According to GGA-PBEsol, the (001) facet of Mo2WSi6 [C222] (6.6 Å film) has a surface energy σ of 2.27 J/m^2. At the AM05 level, a Pd atom occupying a Ru lattice site (Pd_Ru) in Al4NiRu [R-3m] (1 in 4) shows a density of states within about 0.4 eV of the Fermi energy of 0.469 states/eV per atom. According to rev-vdW-DF2, a 2D slab of germanium(II) oxide [P4/nmm] (5 layers) has an electron effective mass of 0.36 m0. According to PBEsol+D3, a neutral Se vacancy in Al2TeSe [R3m] (28-atom cell, from the pure elements) (remark: doubtful: it includes the strain energy of another functional's geometry) has an energy of formation of 3.74 eV. At the DFT-LDA level, a sheet of Sn2SSe2Te [Pm] (1 layer) (remark: doubtful) shows an E_vac − EF of 5.70 eV. At the DFT-LDA level, the (001) surface of MgHf2O5 [Cmcm] (15.5 Å film) shows an electron affinity of 1.77 eV. At the PBE+D3(BJ) level, a P atom occupying a S lattice site (P_S) (next to 3 W) in VWS4 [P-6m2] (6.25% P) shows an a of 3.156 Å, a unit cell dimension c of 11.67 Å, a mean distance between the dopant and its 3 nearest neighbours of 2.422 Å and a ΔV/V (per-atom volumes) of -0.923 %. At the r²SCAN level, CuIr [P4/mmm] shows an a of 2.664 Å and a unit cell dimension c of 3.691 Å. According to PET-OMat-S (machine-learned potential), VHfO4 [F222] has an average volume per atom of 12.8 Å3/atom. At the DFT-LDA level, a 2D slab of hafnia [P-3m1] (2 layers) shows an ionization potential of 8.18 eV. According to GGA-PBE, a N atom occupying a C lattice site (N_C) (site 2 of 3) in Ti4TaC5 [R-3m] (20% N) has a density of states within about 0.4 eV of the Fermi energy of 0.278 states/eV per atom. According to GGA-PBE, the (010) facet of VTaO5 [P2_1/m] (7.5 Å film) has a calculated minimum direct band gap of 1.782 eV. According to PBEsol+D3(BJ), a 2D slab of 1T-tin(IV) selenide [P-3m1] (4 layers) has an electron effective mass of 0.31 m0. According to GGA-PBEsol, ordered Ba0.5Sr0.5ZrO3 [I-42m] has a wavenumber of the lowest-lying optical phonon at the Brillouin zone centre (negative if imaginary) of -54.41 1/cm, a one-third of the trace of the high-frequency dielectric tensor of 4.823, an isotropically averaged refractive index n(λ → ∞) of 2.196 and a refractive index difference ne − no of 0.027. According to PBE+D3(BJ), the (111) facet of cubic diamond (carbon) (10.3 Å film, hydrogen-capped) (remark: doubtful: it includes the strain energy of another functional's geometry) has an E_surf with the bulk solid and H2 molecules as reference states of -0.698 J/m^2. At the GGA-PBE level, the (11-20) facet of ilmenite magnesium metastannate (5.3 Å film) shows a calculated bandgap energy of 2.03 eV. When MgSnO3 (phase not stated) is measured, the optical gap is 3.38 eV (film, direct allowed, spray-deposited from 1:1 Mg:Sn solution, annealed at 500 C, Tauc plot).